{"compound": "zircon-type gadolinium vanadate", "system": "Y substitutional on Gd (Y_Gd), 1 in every 6 substituted", "method": "DFT-r2SCAN", "ΔE_sub [eV]": -0.3}
{"compound": "(100) CoMoNbTi surface", "space_group": "Imm2, No. 44", "system": "9.6 Å thick film", "method": "DFT-r2SCAN", "work function φ [eV]": 4.0}
{"compound": "BaPtBiO6", "space_group": "P312", "system": "neutral H interstitial, 27-atom cell", "method": "optB86b-vdW", "density of states within about 0.4 eV of the Fermi energy [states/eV per atom]": 0.559}
{"compound": "CuCo2Ru", "space_group": "P4/mmm, No. 123", "system": "neutral Ru vacancy (V_Ru), 32-atom simulation cell", "method": "r²SCAN+rVV10", "density of states within about 0.4 eV of the Fermi energy [states/eV per atom]": 0.626, "spin polarization around the Fermi energy [%]": -32.47, "total magnetic moment per cell [μ_B]": 44.14, "largest atomic spin magnetic moment [μ_B]": 2.115}
{"compound": "(110) ordered Mg0.5Zn0.5Pd surface", "space_group": "P4/mmm, No. 123", "system": "4.2 Å thick film", "method": "DFT-r2SCAN", "theoretical VBM–CBM gap [eV]": 0.0}
{"compound": "Au2YMg2", "space_group": "I4/mmm, No. 139", "system": "Cu substitutional on Au (Cu_Au), 1 in every 10 substituted", "method": "DFT-r2SCAN", "a-axis length [angstrom]": 4.092, "c [angstrom]": 12.63, "average nearest-neighbor distance at the 5-coordinate dopant site [angstrom]": 2.677, "ΔV_atom/V_atom [%]": -0.801}
{"compound": "AuI", "space_group": "C2/m", "system": "neutral Au vacancy (site 2 of 2), 32-atom cell, I-rich", "method": "mBEEF", "remark": "doubtful: it includes the strain energy of another functional's geometry", "defect formation energy [eV]": -0.3}
{"compound": "RbK2TeH", "space_group": "P4/mmm", "system": "Se substituting for Te, 1 in 8", "method": "TASK", "theoretical maximum bandgap in the neighbourhood of the Fermi energy [eV]": 5.101, "theoretical E_LUMO − E_HOMO [eV]": 5.101}
{"compound": "(110) SnMgSb2 surface", "space_group": "I-42d, No. 122", "system": "4.6 Å thick film", "method": "HISS", "theoretical smallest valence-to-conduction band gap at the same k-point [eV]": 1.537}
{"compound": "(11-20) Fe3Ti2Sb2 surface", "space_group": "R3m, No. 160", "system": "10.4 Å thick film", "method": "DFT-PBEsol", "surface energy γ [J m⁻²]": 2.0}
{"compound": "(110) Cu2AgLa8 surface", "space_group": "C2/m, No. 12", "system": "14.8 Å thick film", "method": "DFT-HSE06", "theoretical VBM–CBM gap [eV]": 0.0}
{"compound": "(11-20) Li2HCl surface", "space_group": "R-3m, No. 166", "system": "11.6 Å thick film", "method": "PET-OMat-S+D3(BJ) (machine-learned potential)", "surface energy γ [J m⁻²]": 0.5}